Computed values

crystal & space group & case & method & remark & result \\
\hline
cubic PtReSb & F$\bar{4}$3m & - & LDA & doubtful & lowest q = 0 optical phonon frequency ν$_{opt}$ (minus sign if imaginary) 95.68 1/cm \\
rhombohedral ZnMg$_{3}$O$_{4}$ & R3m & - & rigid-ion Morse (force field) & - & cell volume per atom 9.5 A^3/atom \\
tetragonal NiCoBi$_{2}$O$_{6}$ & P4mm & - & PBEsol & - & cell volume per atom 11.4 A^3/atom \\
GeSi5N8 & Pm & +3.38% shear strain between [001] and [010] & PBE & - & directionally averaged hole effective mass (harmonic mean) 1.099 m₀; elastic strain energy 3.588 meV/atom; stress in shear 3.095 GPa \\
tetragonal Mg$_{3}$Li$_{2}$As$_{2}$S & P4/mmm & - & LDA & doubtful: it includes the strain energy of another functional's geometry & ΔE$_{f}$ -0.81 eV/atom \\
rhombohedral Mn$_{2}$P$_{2}$S$_{3}$Se$_{3}$ & R3 & - & r²SCAN+rVV10 & - & lattice parameter along the a axis 6.197 Å; lattice parameter c 19.69 Å; calculated density 3.841 g/cm^3; mean NN distance 2.209 Å \\
monoclinic ZnMgO$_{2}$ & C2/m & - & r2SCAN & doubtful: it includes the strain energy of another functional's geometry & ΔE relative to the Cmmm configuration -2.786 meV/atom \\
Ir2RhAl3 & P4/mmm & - & PBE & doubtful & D(E) averaged from about 0.2 eV below to about 0.2 eV above E$_{F}$ 0.256 states/eV per atom \\